Computed values

1. amorphous Si2N2O with 1.7 NH2, 3.4 OH and 3.4 NH per nm², etch step (*O)Si(OH)3 + H2O(g) + H2O(g) → *OH + H2O(g) + Si(OH)4(g) (H2O breaking the last Si-O back bond, with a second H2O as the proton's relay; once the site has reacted with 2 H2O), at the Si that starts bonded to O at 1.62, O at 1.62, O at 1.63 and O at 1.63 Å, whose 1.62 Å bond breaks, 1.18 nm² cell: r2SCAN+rVV10 (remark: not checked against measurements; one patch of a glass that a learned potential made; one site of one small amorphous model; the surface is metastable, as it has a lower form) co-adsorption energy of both molecules before reaction (negative if bound) -1.24 eV
2. α-cristobalite SiO2(101) with 4.9 single silanols per nm², reaction O-H* + O-AlMe2* → (O)2AlMe* + CH4 (later ligand exchange; following O-H* + AlMe3 → O-AlMe2* + CH4; the grafted Al is bonded to one O and one OH of the surface), 1.63 nm² cell: rev-vdW-DF2//r2SCAN+rVV10 (remark: not checked against measurements) reaction energy (to the separated products) -0.73 eV, reaction energy (to the separated products, at the best site found) -0.87 eV, reaction energy (to the adsorbed products, before desorption) -0.88 eV, desorption energy of the gaseous product 0.16 eV
3. shorted capacitor of polar (Pca21) Hf0.5Zr0.5O2 (001) on Ti-ended TiN(111) and under Au(111), 8 cation planes thick, ordered alloy, rock-salt TiN and fcc Au strained to fit the film, abrupt single-domain model, polarization counted from cubic fluorite, polarized toward the top interface: RPBE on r2SCAN+rVV10 geometries (remark: the same calculation in HSE06 missed its lab check; an electrode reconstructed) electron barrier (interface that the polarization points away from) 1.14 eV, electron barrier (interface that the polarization points toward) 3.18 eV, hole barrier (interface that the polarization points away from) 3.11 eV, hole barrier (interface that the polarization points toward) 1.06 eV
4. solid Ti(C12H23P)2Cl4 (C12H23P has SMILES C1CCC(PC2CCCCC2)CC1), molecular crystal, space group P21/c, 2 formula units per primitive cell: rev-vdW-DF2 lowest optical phonon wavenumber at Γ 33 cm-1
5. hexagonal La2O3 in P-3m1, Sn on La's site, charge -2, spin 1/2, about C1 symmetry, nucleus: O with 5 La at 2.39 to 2.88 Å, 3.38 Å from the atom with the most spin: HSE06 (remark: this charge is never the stable one) principal ¹⁷O hyperfine value (smallest in size) -6.36 MHz, principal ¹⁷O hyperfine value (middle in size) -6.43 MHz, principal ¹⁷O hyperfine value (largest in size) -13.3 MHz, core-polarization part of the isotropic ¹⁷O hyperfine coupling 1.87 MHz
6. zinc-blende ZnS(110) at 1 ML H$_2$S (one per top Zn), a third of it split into SH and H, surface S atom (bonded to H and Zn, and to Al of the adsorbate; donating an H bond to S; level with the adsorbate-free surface's top heavy atom; one of 2 alike) beside the adsorbed product of the step S-H* + AlMe3 → S-AlMe2* + CH4, surface concentration Γ = 0.82 nm⁻²: HSE06 ΔSCF on r2SCAN+rVV10 geometries (remark: its lab check passed, but had no case like this; the surface is metastable, as it has a lower form; the product may have lower forms) core-level S 2p3/2 binding energy (from the vacuum level of the adsorbate-free surface, calibrated to one measured line) 167.21 eV, core-level S 2p3/2 binding-energy shift (relative to the substrate's own line) 0.85 eV
7. Sn–O bond breaking in Sn(OH)$_3$–OIn(OH)$_2$(H$_2$O) by HF$_2$⁻ (aq), a cluster model of oxides of In, Ga, Zn or Sn such as IGZO or ITO, 3 additional explicit water molecules, 1 M etchant, pathway in which the metal first binds the incoming group: LC-ωPBE-D3(BJ)/SMD//B3LYP-D4 (remark: this method missed its lab check; includes the metal's uptake of water; the metal may hold too few waters; forms with a further bridge, which can be much lower, were left out) Gibbs energy of the product complex relative to the separated reactants (25 °C) -111.0 kJ/mol
8. hexagonal ZnO (P63mc) with Re substituting for 2.78% of the Zn atoms (1.2×10²¹ cm⁻³), q = 0 dopants in a periodic supercell, undoped-host r2SCAN lattice parameters, 1 site symmetry, scalar-relativistic: HSE06 on r2SCAN geometries (remark: not checked against measurements; another form is close in energy, and other methods may prefer it) calculated gap between the doped cell's filled and empty bands (at the sampled k-points) 0.934 eV
9. 2H-WS$_2$, niobium-nitrogen pair ($\mathrm{Nb_{W}}$–$\mathrm{N_{S}}$), 2H polytype, at the measured lattice, charge 0, Cs symmetry, local vibrational mode: the 2nd highest of 5: r²SCAN harmonic wavenumber 592 cm-1, harmonic wavenumber (¹⁵N in place of ¹⁴N at the defect's N) 573 cm-1
10. amorphous In-Ga-Zn oxide (In:Ga:Zn = 2:1:3), Zn atom (bonded to 5 O; 2.15 Å from the defect) at an O vacancy with two H 3.6 and 3.9 Å away (charge +2; as one H on metal and a hydroxyl; the missing O was bonded to 1 In and 3 Zn; the metals nearest to the vacant site are Zn at 1.7 Å, Zn at 2.2 Å, Zn at 2.2 Å, In at 2.5 Å and Zn at 3.0 Å): HSE06 on r2SCAN geometries (remark: such values missed their lab check; a learned potential made the glass) quadrupole coupling C_Q of ⁶⁷Zn -24.8 MHz
11. the aqueous oxidation of the Si-Si bond of SiH2(OH)-SiH3 (a cluster model of silicon) by H2O2 with HF, 3 further explicit waters, etchant at 1 mol/L, its parts already together, multistep oxidation: ωB97M-V/C-PCM//B3LYP-D4 (remark: this method missed its lab check) Gibbs energy barrier at 25 °C (largest rise from the reactants or any minimum reached first) 106.0 kJ/mol, log10 of the Eyring rate per bond in s⁻¹ (25 °C, 1 mol/L of preassociated etchant) -5.8
12. wurtzite GaN in P63mc, Fe on Ga's site next to Li on Ga's site, charge -1, spin 3, about Cs symmetry, nucleus: Ga with 4 N at 1.90 to 1.98 Å, 3.15 Å from the atom with the most spin, mean of 2 alike: DD-PBE0 on HSE06 geometries (remark: a state with opposed spins is lower; not HSE06's ground state) quadrupole coupling eQVzz/h of ⁶⁹Ga -14.5 MHz, net spin on the atom (in its Voronoi cell) 0.018 electrons